When Na₂Ni₃S₄ in Fddd is calculated with DFT (r2SCAN), the magnetic moment is 0.00 μB per atom. We ran hybrid DFT (HSE06) on KBi(CO₃)₂ in C2/c (remark: without LO-TO splitting) and found that its highest zone-center phonon is 1526 cm⁻¹. When SrHg3Ge in I4mm is calculated with DFT (r2SCAN), the volume is 25.6 Å³ per atom. We ran DFT (r2SCAN) on Ca₂Pt₂In in C2/c and found that its share of sunlight that a flat surface absorbs is 43 %, its plasmonic quality −ε1/ε2 at 633 nm is 0.11, its reflectance at 633 nm is 55 % and its transmittance of daylight through a film 10 nm thick is 30 %. We ran DFT (r2SCAN) on B3AsSe6 in P31m and found that its theoretical Kane energy of the transition across the least direct gap is 0.06 eV. When Pt3Au4Sn7 in R-3m is calculated with r2SCAN+rVV10, the magnetic moment is 0.00 μB per atom. We ran DFT (r2SCAN) on Sc₆OsBi₂ in P-62m and found that its plasma energy in r2SCAN is 1.95 eV, its resistivity at 300 K of a square wire 8 nm wide in r2SCAN is 258.9 μΩ cm, its phonon-limited resistivity at 77 K by Ziman's formula is 54.98 μΩ cm, its rise of the phonon-limited resistivity with temperature at 300 K in r2SCAN is 0.349 % per K, its Drude lifetime of the electrons at 300 K in r2SCAN is 4.7 fs and its ratio of the highest to the lowest resistivity by direction in r2SCAN is 1.28. We ran r2SCAN+rVV10 on NaAlS₂ in Cc (remark: without LO-TO splitting) and found that its highest zone-center phonon is 526 cm⁻¹. We ran r2SCAN+D4 on Zn₂Ge₂AsP₃ in Fmm2 and found that its magnetic moment is 0.00 μB per atom. When Rb2Se2S in Cmc21 is calculated with r2SCAN+rVV10, the volume is 32.5 Å³ per atom. When NbCoP₂ in P6₃/mmc is calculated with DFT (PBEsol), the logarithmic mean energy of the phonons that couple is 26.7 meV and the product of λ and the phonons' mean square energy is 258 meV². We ran DFT (r2SCAN) on lead(II) titanate (PbTiO₃) in R3m and found that its density is 8.03 g/cm³ and its cohesive energy is 5.74 eV/atom. As measured, PbTiO3 (tetragonal, P4mm) has a density of 7.999 g/cm³ (single crystal). When Nowotny–Juza LiMgAs is calculated with hybrid DFT (HSE06), the electronic permittivity is 6.95, the lowest optical vibration at Γ is 249 cm⁻¹ and the highest vibration at Γ, with the longitudinal shift is 344 cm⁻¹. When Cs₄SnSiP₄ in P-42m is calculated with r2SCAN+rVV10, the density is 3.84 g/cm³, the energy above competing phases is 73 meV/atom and the cohesive energy is 3.08 eV/atom. We ran DFT (r2SCAN) on Ca₂ZnGa₃ in P6/mmm and found that its share of sunlight that a flat surface absorbs is 36 %, its plasmonic quality −ε1/ε2 at 250 nm is 0.65, its reflectance at 250 nm is 47 % and its transmittance of daylight through a film 10 nm thick is 21 %. We ran DFT (r2SCAN) on Sc₂ZrAl₂C₃O₂ in R3m and found that its magnetic moment is 0.00 μB per atom. When BaSmMn2O6 in P4/mmm is calculated with PBEsol, harmonic, the lowest optical phonon at Γ (negative if imaginary) by PBEsol is -21 cm⁻¹, the highest phonon at Γ without the LO shift by PBEsol is 631 cm⁻¹, the lowest phonon among the waves that double the cell (negative if imaginary) by PBEsol is -140 cm⁻¹, the most imaginary phonon (negative, or 0 if there is none) by PBEsol is -140 cm⁻¹ and the top of the phonon spectrum by PBEsol is 663 cm⁻¹. When NaY₂AgSe₄ in P2/m is calculated with r2SCAN+rVV10, the magnetic moment is 0.00 μB per atom. We ran DFT (r2SCAN) on CsNbWO₆ in Ima2 (spin polarization neglected) and found that its formation energy is -2.65 eV per atom. We ran a fit to the RPA's screening (on r2SCAN's bands) on rock-salt sodium bromide in Fm-3m and found that its inverse range of the screening is 1.17 Å⁻¹. When tellurium(IV) oxide (TeO₂) in Fdd2 is calculated with hybrid DFT (HSE06), the magnetic moment is 0.00 μB per atom. We ran DFT (r2SCAN) on Nb6AuCd in Pm-3 (remark: the magnetic order is undecided) and found that its magnetic moment is 0.20 μB per atom. When BaI₂·H₂O in Pnma is calculated with r2SCAN+rVV10, the magnetic moment is 0.00 μB per atom. When Ge₂Te₃Br₄ in P-3m1 is calculated with r2SCAN+D4, the magnetic moment is 0.00 μB per atom. We ran DFT (r2SCAN) on NiZn₃ in Fm-3m and found that its density is 8.41 g/cm³, its energy above competing phases is 73 meV/atom, its cohesive energy is 2.40 eV/atom and its states at Fermi level is 0.31 per eV per atom. We ran DFT (r2SCAN) on Mg₂ScS₃ in C2/m and found that its volume is 17.8 Å³ per atom. When HfZrH₂ in Pmmm is calculated with DFT (r2SCAN), the formation energy is -0.47 eV per atom. We ran r2SCAN, of the electrons alone, at long wavelengths on K2BeB2O5 in C2 and found that its refractive index is 1.525 and its birefringence is 0.098. We ran Slack's formula on r2SCAN's elastic constants on BePdS2 in P42/mmc and found that its lattice thermal conductivity at 300 K by Slack's formula is 3.0 W/(m K). We ran r2SCAN+rVV10, averaged at 300 K on InSb₂S₄I in C2/m and found that its mean hole mass is 1.73 mₑ. When Zr₂NCl₂ in R-3m is calculated with r2SCAN+rVV10, the formation energy is -2.04 eV per atom. When LiCoP in P4/nmm is calculated with DFT (PBE), the magnetic moment is 0.10 μB per atom.